Formula & Symmetry & Functional & Result \\
\hline
trigonal Pr$_{2}$GeBr$_{2}$ & P$\bar{3}$m1 & r2SCAN+rVV10 & minimum praseodymium–germanium bond distance d$_{min}$ 3.01 angstrom; minimum praseodymium–bromine bond distance d$_{min}$ 3.06 angstrom \\
tetragonal Cu$_{2}$BaO$_{4}$ & I4$_{1}$/a & HSE06 & calculated energy band gap 2.23 eV \\